AlAgSeTe in Cc was studied in DFT-PBEsol, where its mean electron effective mass equals 0.11 electron masses. CdHg4SeTe4 in R3m (applied [11-20]–[0001] shear of +1.2%) was studied in DFT-r2SCAN (remark: without LO-TO splitting), where its highest zone-center phonon frequency equals 159 cm⁻¹. Within r2SCAN+rVV10, Ru2Zn3Y in Cmmm is found to have a volume of 16.2 Å³ per atom. SnSiO4 in I-4 (uniaxial strain ∥ [100]: -2.4%) was studied in DFT-PBEsol, where its energy relative to the unstrained cell equals 1.259 meV/atom and its uniaxial stress, positive in tension equals -0.808 GPa. Within DFT-r2SCAN, cesium selenide (Cs2Se) in Fdd2 is found to have a mean electronic relative permittivity of 3.533 and a long-wavelength refractive index (mean over directions) of 1.880. Within DFT-r2SCAN, GaInPd2 in Fm-3m is found to have a volume of 16.1 Å³ per atom. Rb3AsSe4 in I-43m was studied in vdW-DF2, where its calculated smallest direct gap equals 0.676 eV. BaAgBiSe3 in P21/m was studied in DFT-PBEsol, where its shear modulus (Hill average) equals 21.29 GPa, its Young's modulus (Hill average) equals 54.33 GPa, its Poisson's ratio (Hill average) equals 0.276, its longitudinal speed of sound in a polycrystal equals 3.175 km/s and its transverse speed of sound in a polycrystal equals 1.767 km/s. Within TASK, ScSbO4 in Cmmm (-3% isotropic strain within the (010) plane) is found to have a calculated smallest direct gap of 3.774 eV. BiZnTa in I4/mmm was studied in DFT-HSE06, where its volume equals 20.8 Å³ per atom. Within PET-MAD-S 1.6 (machine-learned potential), In3AlMg2Y6 in I4mm (lattice parameters set to Y6Zn2AlIn3 values) is found to have a lowest optical phonon at the zone centre (negative if imaginary) of 62.73 cm⁻¹. Within DFT (LDA), Cd2MgZn3O6 in P1 is found to have a mean electron effective mass of 0.13 electron masses. In2RuFeSc2 in Amm2 was studied in r2SCAN+rVV10, where its formation energy equals -0.25 eV per atom. Within DFT-HSE06, Cd3Hg2Zn3S8 in P3m1 (at 3 GPa) is found to have a calculated band gap of 1.67 eV. Within DFT-PBEsol, Pt3RhIr2Ti2 in Fmmm is found to have a volume of 14.3 Å³ per atom. Within SOGGA, InSnSb in F-43m is found to have a calculated band gap of 0.00 eV.